DFT results

Compound  Symmetry  Case  Theory  Remark  CBM depth below vacuum [eV]
Ca3CrN3  Cmcm  (001) surface, 10.0 Å film  HSE06 hybrid DFT  -  2.24
TlAuI₆(100)  No. 12  14.7 Å film  GGA-PBEsol  -  5.28
CaZnAsH(11-20)  No. 166  8.2 Å film  HSE06 hybrid DFT  -  2.50
InGa2As3  C2221  (110) surface, 11.0 Å film  r2SCAN meta-GGA  -  3.72
BaCaSn  -  (001) film, about 10 Å thick, with Sr for the outermost Ba  GGA-PBEsol  -  2.43
ScBr₃  -  sheet  DFT-LDA  -  4.39
Al5P2As3  C2  (100) surface, 8.8 Å film  r2SCAN meta-GGA  -  4.62
HgIn4P4S  R3m  (11-20) surface, 6.2 Å film  HSE06 hybrid DFT  -  4.27
ordered FrBr₀.₄I₀.₆(110)  No. 12  10.1 Å film  HSE06 hybrid DFT  -  1.56
tetragonal YNbO₄(001)  No. 88  8.2 Å film  DFT-LDA  -  3.79
cotunnite-type MnF₂(001)  -  10.3 Å film  HSE06 hybrid DFT  not the ground state  3.08
SrInN(100)  No. 129  7.7 Å film  r2SCAN meta-GGA  -  3.07
Rb₂TeBr₆(101)  No. 87  6.2 Å film  TASK  -  3.19
Rb₂NaIrBr₆(10-10)  No. 164  6.4 Å film  HLE17  -  4.25
Mg₃BN₃(110)  No. 123  8.7 Å film  SCAN+rVV10  -  3.07
Rb₂ZrCl₄Br₂(010)  No. 12  7.2 Å film  GGA-PBEsol  -  3.67
Li₂ZrO₃(100)  No. 65  8.4 Å film  HSEsol  -  1.11
GaAl₄PAs₄(100)  No. 44  8.0 Å film  HLE17  -  4.64
KMnF₄(010)  No. 14  3.8 Å film  GGA-PBEsol  -  4.88
CsBH4  -  (001) film, about 14 Å thick (on the ordered crystal's own axes), with Cl for the outermost H  HISS  -  2.77
SrGaN(100)  No. 129  5.7 Å film  HSE06 hybrid DFT  doubtful: this k-mesh is coarse for a metal  3.17
ordered Sn₀.₅Ge₀.₂₅Si₀.₂₅(110)  No. 122  8.6 Å film, hydrogen-capped  r2SCAN+rVV10+SOC  -  3.43
CsRbTe₃(110)  No. 36  13.7 Å film  AM05  -  2.84
SrAg₂Te₂(001)  No. 15  13.5 Å film  HSE06 hybrid DFT  -  3.31
GeSi₅(010)  No. 11  7.7 Å film, hydrogen-capped  r2SCAN+rVV10  -  3.41
CsHSe  R3m  (11-20) surface, 11.2 Å film  sX-LDA  -  1.71
CoAlF6  R-3  (10-10) surface, 7.2 Å film  r2SCAN meta-GGA  -  8.45
Ba₃Lu₂O₆(101)  No. 139  4.2 Å film  GGA-PBEsol  -  1.51
Mg₄NiO₅(100)  No. 12  12.8 Å film  HISS  -  3.47
YFBr2  -  Te substituting for Br in a sheet, 1 in 18  HSEsol  -  5.21
MgCdZnSe3  P3m1  (11-20) surface, 4.2 Å film  GGA-PBEsol  -  3.56
Cs2SnBr4I2  I4/mmm  (100) surface, 4.0 Å film  AM05  -  4.37